Computed values

DFT-r2SCAN predicts that Mg_Al at the Al core of the 30° Shockley partial dislocation in AlP (#216) (Burgers vector 1/6⟨112⟩, line along ⟨110⟩, glide plane (111), core structure: glide set, with its core atoms paired along the line, one defect per 15.5 Å of line) has a distance from Mg to its nearest atom (at the core, charge +1) of 2.42 Å, a Löwdin charge of Mg (at the core, charge +1) of 1.45 e, a distance of its best site from the core's centre (charge +1) of 0.5 Å and an excess Voronoi volume of its best site in the clean core (charge +1) of 4.0 %.